{"compound": "the reaction CNH2* → NH2* + C* on Al/Ni-terminated NiAl(110)", "method": "harmonic transition-state theory on r²SCAN+rVV10//rev-vdW-DF2", "remark": "the same calculation in rev-vdW-DF2 missed its lab check on barriers", "log10 k_fwd (s⁻¹) at 200 °C": 5.1, "log10 k_fwd (s⁻¹) at 300 °C": 6.4, "log10 k_fwd (s⁻¹) at 400 °C": 7.4, "log10 of the site-normalized backward rate constant in s⁻¹ at unit coverages, 300 °C": 3.6}
{"compound": "monoclinic (P21/c) HfO2 with Sn on 37.5% of the cation sites", "system": "stress-free, one quasi-random Hf20Sn12O64 cell", "method": "r²SCAN+rVV10", "remark": "the monoclinic phase is strongly distorted", "mean static dielectric constant at fixed strain": 21.5, "minimum principal static dielectric constant (clamped, constant strain)": 14.1, "intermediate principal value of the clamped static dielectric tensor": 20.6, "maximum principal value of the clamped static dielectric tensor (constant strain)": 29.8}
{"compound": "CH3C(CH)N adsorbed on Cu(111)", "method": "RPBE//rev-vdW-DF2", "remark": "the same calculation in rev-vdW-DF2 missed its lab check", "formation energy E_f with respect to gaseous CH₄, NH₃ and H₂ [eV]": 5.88}
{"compound": "Zn(C₂H₅)F(ads) → Zn(C₂H₅)(ads) + F(ads) on the Mo(110) surface", "method": "r²SCAN+rVV10//rev-vdW-DF2", "remark": "the same calculation in rev-vdW-DF2 missed its lab check; no saddle, as the path falls straight to the products; the top lies below the separated reactants or products", "E_max(proposed path) − E(adsorbed reactant) [eV]": -0.03, "highest energy on the proposed pathway, relative to the vapor-phase reactant [eV]": -2.23}
{"compound": "wurtzite GaN co-doped with Mg (16.7% of cation sites) and Nb (8.33% of cation sites)", "system": "stress-free, one quasi-random Ga36Mg8Nb4N48 cell", "method": "DFT-PBEsol", "remark": "not checked against measurements", "vL along c at constant D [km s⁻¹]": 7.41}
{"compound": "tetragonal CaCo₂Si₂", "space_group": "No. 139", "method": "DFT-r2SCAN", "remark": "not checked against measurements", "(ρ₀λ)_a, constant mean free path [×10⁻¹⁶ Ω m²]": 18.9, "ρ₀λ product along c (constant mean free path approximation) [×10⁻¹⁶ Ω m²]": 12.7, "orientation-averaged ρ₀λ figure of merit in the constant-mean-free-path approximation [×10⁻¹⁶ Ω m²]": 16.3}
{"compound": "bare Ru(0001)", "system": "surface Ru atom (bonded to 9 Ru, and to Cl of the adsorbate; level with the adsorbate-free surface's top heavy atom; one of 3 alike) beside reacted SiMe3Cl (split into C3H9Si (on Ru) and Cl (on Ru)), coverage 0.99 per nm²", "method": "r²SCAN on r²SCAN+rVV10 geometries", "remark": "other products may be lower", "initial-state Bader charge of Ru (no core hole) [e]": 0.08, "Bader charge of Ru with the core hole (hole charge included) [e]": -0.20}
{"compound": "gas-phase dissociative electron attachment e⁻ + Se(vinyl)Cl → Se(vinyl) + Cl⁻", "method": "ωB97M-V//ωB97X-D3(BJ)", "remark": "not checked against measurements", "reaction threshold energy from thermochemistry at 0 K [eV]": -1.06}
{"compound": "CHCCHCHCC* → CHCCH* + CHCC* on Si-terminated IrSi(011) (b < a < c)", "method": "harmonic transition-state theory on RPBE//rev-vdW-DF2", "log10 k_fwd (s⁻¹) at 200 °C": -8.2, "log10 k_fwd (s⁻¹) at 300 °C": -4.4, "log10 k_fwd (s⁻¹) at 400 °C": -1.7, "log10 of the site-normalized backward rate constant in s⁻¹ at unit coverages, 300 °C": 3.5}
{"compound": "cubic Nb", "space_group": "No. 229", "method": "RPBE + Boltzmann transport", "remark": "the phonons aren't converged; the mean free path is too short for Boltzmann transport to be reliable", "phonon contribution to the electrical resistivity at 295 K [μΩ·cm]": 17.6, "phonon contribution to the electrical resistivity at 373 K [μΩ·cm]": 22.6, "phonon contribution to the electrical resistivity at 673 K [μΩ·cm]": 40.5}
{"compound": "amorphous In-Ga-O with In:Ga = 1:1", "system": "O atom (bonded to 1 In and 2 Ga; 3.33 Å from the defect) at an O vacancy (charge 0; the missing O was bonded to 1 In and 2 Ga; nearest metals Ga at 1.7 Å, Ga at 1.7 Å, In at 2.5 Å, In at 2.9 Å and Ga at 3.2 Å)", "method": "HSE06 on r²SCAN geometries", "remark": "such values missed their lab check; a learned potential made the glass", "¹⁷O QCC (C_Q) [MHz]": 3.83}
{"compound": "polar orthorhombic (Pca21) HfO₂ with Sr on 6.25% of the cation sites and compensating vacancies on 3.12% of the O sites", "system": "(001) film at -2% biaxial strain, one quasi-random Hf30Sr2O62 cell", "method": "DFT (LDA)", "remark": "not checked against measurements", "unit-cell dimension a [Å]": 5.102, "b lattice parameter [Å]": 4.881, "lattice constant c [Å]": 5.120}
{"compound": "interstitial H in amorphous Ga-Zn oxide (Ga:Zn = 1:5)", "system": "charge +1, as a hydroxyl whose O is bonded to Zn at 2.01 Å, Zn at 2.09 Å, Zn at 2.18 Å, with the next O 2.57 Å from H", "method": "DFT-r2SCAN", "remark": "a learned potential made the glass; this method's wavenumbers just missed their lab check", "O-H stretching mode frequency (harmonic) [1/cm]": 3688, "length of the O–H bond [Å]": 0.969, "Bader charge of the hydrogen atom [e]": 0.59}
{"compound": "In-Ga-Zn oxide (amorphous, 5:1:6 metal atomic ratio)", "system": "Zn atom (bonded to 5 O; 3.53 Å from the defect) at interstitial H (charge -1; as a hydroxyl; nearest metals In at 2.5 Å, In at 2.6 Å, Zn at 2.6 Å, Zn at 2.7 Å and In at 2.9 Å)", "method": "LAK on r²SCAN geometries", "remark": "such values missed their lab check; a learned potential made the glass; it may ionize in a larger cell; metals trap two of the electrons, and in HSE06 such forms are almost never as stable as charge +1; includes a lasting rearrangement of the glass", "⁶⁷Zn quadrupolar coupling constant C_Q [MHz]": 15.7}
{"compound": "diamond cubic Si", "system": "Yᵢ center, charge +1, spin 1, about C3v symmetry, nucleus: Si with 4 Si at 2.31 to 2.55 Å and 1 Y at 2.57 Å, 2.57 Å from the atom with the most spin, mean of 3 alike", "method": "PBEsol on HSE06 geometries", "remark": "the ground state is unsure; the isotropic part lacks core polarization", "²⁹Si isotropic hyperfine coupling constant [MHz]": -35.8, "anisotropic part b of the silicon-29 hyperfine interaction (where A∥ = a + 2b) [MHz]": -0.73}
{"compound": "β-N₄Si₃", "system": "(C_Si–P_Si) defect complex, charge +1, atom: N with 1 P at 1.55 Å and 1 Si at 1.67 Å, 1.5 Å from the defect", "method": "DFT-r2SCAN", "ground-state partial charge on nitrogen from Bader analysis [e]": -2.13, "defect-induced change in the Bader charge on nitrogen [e]": 0.18}
{"compound": "thermal ALD of Ir on Ir(111) from Ir(Me-amd)(CO)2, then O2, then CH3OH", "system": "doses: 10 Pa for 2 s then 100 Pa for 10 s then 100 Pa for 10 s, with 5 s purges, Me-amd: N,N'-dimethylacetamidinate", "method": "a mean-field microkinetic model on optB88-vdW//rev-vdW-DF2 (worse than guessing on published processes)", "remark": "this model missed its lab check; the model has no sink for the precursor's carbon, so any that stays limits growth; unlimited, CVD-like growth from an endless supply of gas, with solid C favoured", "net growth per cycle (GPC) of Ir at 300 °C [atoms/nm²]": 50}
{"compound": "Nb₂O₅ in non-crystalline form", "system": "reaction Nb-O + H2O → Nb-OH + H-O of one molecule with one Nb-O bond, at one 1.86 Å bond picked for a low transition state and for a low product, with the attacked Nb bonded to 5 O, and the leaving O to 2 Nb at an angle of 110° to the bond", "method": "r²SCAN+rVV10", "remark": "a learned potential made the glass; other bonds change too; the attacked bond doesn't fully break; counted from a lower form of the glass", "transition-state ΔZPE with respect to the free molecule and the bare glass [eV]": -0.02, "ZPE-corrected minus uncorrected reaction energy (both measured from the free gas and the empty glass) [eV]": 0.10}
{"compound": "cubic BN", "system": "P_N center, neutral", "method": "DFT-HSE06", "phosphorus–boron distance for the 4 closest boron neighbors [Å]": 1.76, "P–B bond-stretching stiffness for each of the 4 B atoms closest to P [eV/Å²]": 26.2}
{"compound": "cubic Au₂InLu", "space_group": "No. 225", "method": "RPBE + Boltzmann transport with electron-phonon scattering", "remark": "the same calculation in r2SCAN missed its lab check on Hall coefficients for a constant mean free path; may not be converged", "ordinary RH (295 K, B → 0) [×10⁻¹⁰ m³/C]": 0.074, "μ_Hall (T = 295 K, e-ph scattering only) [cm² V⁻¹ s⁻¹]": 0.45}
{"compound": "gaseous Ru(allyl)I", "system": "name: (allyl)iodoruthenium", "method": "ωB97X-D3(BJ)", "central atom–ligand distance d(Ru–C) [Å]": 2.103, "Ru–I distance [Å]": 2.576, "I-Ru-allyl angle [degrees]": 169}
{"compound": "wurtzite GaN with Y on 4.17% of the cation sites", "system": "stress-free, one quasi-random Ga46Y2N48 cell, uniform polarization reversal through the layered hexagonal structure", "method": "DFT (LDA)", "remark": "not checked against measurements", "energy barrier to polarisation reversal, ΔEb [meV per formula unit]": 448.0, "reaction energy of polarization switching, E_final − E_initial, without dopant rearrangement [meV per formula unit]": 0.0}
{"compound": "cubic AlRh", "space_group": "No. 221", "system": "Mg_Al center", "method": "RPBE + defect scattering theory", "remark": "not checked against measurements", "residual resistivity per atomic percent in the dilute limit [μΩ cm per at.%]": 0.713}
{"compound": "reaction Co(CH3CH(CH2)CH3)Cl* + H* → CoCl* + CH3CH(CH3)CH3* on Al/Co-terminated CoAl(110)", "method": "harmonic transition-state theory on r²SCAN+rVV10//rev-vdW-DF2", "remark": "the same calculation in rev-vdW-DF2 missed its lab check on barriers; the energy of spin polarization is rev-vdW-DF2's; the program warned about an electronic state; may be too high, as its change with spin is borrowed; the slab's lower magnetic state isn't used", "log10 k_fwd (s⁻¹ per site, unit coverages) at 200 °C": 1.0, "log10 k_fwd (s⁻¹ per site, unit coverages) at 300 °C": 3.4, "log10 k_fwd (s⁻¹ per site, unit coverages) at 400 °C": 5.0, "log10 of the site-normalized backward rate constant in s⁻¹ at unit coverages, 300 °C": 3.9}
{"compound": "vacuum-separated Hf₀.₅Zr₀.₅O₂ (111) slab containing 5 cation planes and constructed from the non-centrosymmetric orthorhombic structure (space group Pca2_1)", "system": "polar axis c, Hf and Zr in alternate planes, at +3% biaxial strain, bare", "method": "r²SCAN+rVV10", "remark": "not checked against measurements; the k-mesh can miss a band edge", "ionization energy at the positive polar face [eV]": 6.41, "ionization potential of the negatively polarized surface [eV]": 6.94, "electron affinity of the positive polar surface [eV]": 2.67, "E_vac − E_CBM at the negative polar face [eV]": 3.20, "calculated band gap (counting any surface states) [eV]": 3.75}
{"compound": "Si₄O₅N₂ layer on Si(001)", "system": "Si dangling bond (backed by three Si, a model of the Pb1 centre) near the interface, 1.0 Å into the Si from interface 2, total charge 0, reaction: among the atoms of Si-F + H2O, a step that breaks Si-F and Si-O and forms Si-O and Si-F", "method": "HISS", "remark": "one path at one site in one model; a more direct path may be much lower; not checked against measurements", "ETS − [E(neutral passivated site) + E(H₂O, gas)] [eV]": 2.35}
{"compound": "4H-CSi", "system": "F_C center, 4H polytype, hexagonal (h) C site, charge +1, F relaxed off the site", "method": "PBEsol (partly with r²SCAN force constants) + T-matrix", "remark": "not checked against measurements; the defect's scattering is probably a little low; a weak resonance can come from the cell's size; from a small supercell, whose images affect the defect strongly; rough, as an atom is too loosely held to be harmonic", "phonon frequency at the scattering resonance [THz]": 3.4}
{"compound": "reaction SnH₂(OH)(g) + e⁻ → SnH₂⁻(g) + OH(g)", "method": "r²SCAN-D4//ωB97X-D3(BJ)", "remark": "not checked against measurements", "reaction threshold energy from thermochemistry at 0 K [eV]": 1.50}
{"compound": "N3≡Ga• dangling bond near the Si₃N₄/GaN polar-face interfaces", "system": "0.6 Å into the GaN from interface 1, the Ga face, (0001), of GaN against Si3N4", "method": "DFT-HSE06", "remark": "one site in one model; a metastable level; this method failed its lab check on Si and SiC", "thermodynamic charge transition level ε(+1/0) referenced to the GaN valence band maximum [eV]": 2.65}
{"compound": "gaseous AlH(NEt2)", "system": "name: (diethylamido)hydridoaluminium", "method": "binary-encounter-Bethe (BEB) theory on Hartree-Fock orbitals with an ωB97M-V threshold", "remark": "not checked against measurements", "k_ion (Maxwellian electrons, kBT = 2 eV) [m³/s]": 9.3e-16, "k_ion (Maxwellian electrons, kBT = 3 eV) [m³/s]": 5.2e-15, "k_ion (Maxwellian electrons, kBT = 5 eV) [m³/s]": 2.7e-14, "k_ion (Maxwellian electrons, kBT = 10 eV) [m³/s]": 1.2e-13}
{"compound": "In-Ga-Zn oxide (amorphous, 1:4:1 metal atomic ratio)", "system": "metal atom (of those within 4 Å) whose 1s level changes most at interstitial H (charge +1)", "method": "LAK ΔSCF on r²SCAN geometries", "remark": "not checked against measurements; a learned potential made the glass; some sites include a lasting rearrangement of the glass", "1-standard-deviation spread of the Ga 2p XPS chemical shift over the 7 sites at which that atom is gallium [eV]": 0.21}
{"compound": "tBuNH2 adsorbed on Si0.5Ge0.5(100)-(2×1), with one H on each dimer atom", "system": "coverage 0.82 per nm², intact", "method": "r²SCAN+rVV10", "remark": "one random arrangement of the alloy", "closest nonbonded H···H contact between adsorbate and surface [Å]": 2.29}